- scheelite-type LiScF4: r²SCAN maximum polar-mode LO frequency ωLO 649 cm-1
- orthorhombic Mg2C3 (space group #58), electrons: HSE06+SOC largest ratio of power factor to scattering time at 300 K 7.3 ×10¹⁰ W/(m K² s), largest ratio of power factor to scattering time at 600 K 20 ×10¹⁰ W/(m K² s), largest ratio of power factor to scattering time at 900 K 37 ×10¹⁰ W/(m K² s)
- double perovskite Ba2MnReO6: GGA-PBEsol resistivity ρ at 300 K 100.0 μΩ-cm
- monoclinic B2S2O9 (space group #5): r²SCAN+rVV10 and r²SCAN most intense Raman peak 1024 cm-1, percent area of the most intense Raman band 16, Raman scattering efficiency of the most intense mode 35 ×10⁻⁹ per cm per sr, Raman efficiency (total) 220 ×10⁻⁹ per cm per sr, Tr(ε∞)/3 2.59
- monoclinic NiP2Se6 (space group #5): HSE06+SOC undoped Seebeck coefficient along the best-conducting direction at 300 K 718 μV K⁻¹, undoped Seebeck coefficient along the best-conducting direction at 600 K 304 μV K⁻¹, undoped Seebeck coefficient along the best-conducting direction at 900 K 159 μV K⁻¹, intrinsic Seebeck coefficient along the second most conductive axis at 300 K 522 μV K⁻¹, intrinsic Seebeck coefficient along the second most conductive axis at 600 K 248 μV K⁻¹, intrinsic Seebeck coefficient along the second most conductive axis at 900 K 129 μV K⁻¹
- GaTaO4 (space group Cmmm), at 300 K: r²SCAN lattice contribution to the thermal conductivity 15 W/(m·K), isotopically pure κph 15 W/(m·K), κph with boundary scattering for 100 nm grains 9.8 W/(m·K), phononic thermal diffusivity 5.2 mm²/s, isochoric heat capacity per unit volume 2.84 MJ/(m³ K), heat-capacity-weighted anharmonic linewidth-to-frequency ratio in percent 2.5
- KPt2Se3 (space group R-3m): r²SCAN+rVV10 energy above hull (E_hull) 0.0 meV/atom, cohesive energy 4.26 eV per atom, density 7.41 g cm⁻³, SOC-corrected formation energy -0.693 eV per atom
- spinel Cu2GeO4 (space group #141): r²SCAN magnetic moment per atom 0.00 μB per atom